When adsorbed SOCl2 on a bare monoclinic ZrO2 (-111) surface (molecular adsorption, coverage 0.75 nm⁻²) is calculated with r2SCAN+rVV10 (remark: at best metastable, as a reacted form is lower in r2SCAN+rVV10), the shortest bond from adsorbate Cl to surface Zr is 2.68 Å, the shortest bond from adsorbate O to surface Zr is 2.25 Å, the shortest bond from adsorbate S to surface O is 1.69 Å, the maximum change in S–Cl bond length upon adsorption is 0.309 Å and the maximum change in S–O bond length upon adsorption is 0.062 Å.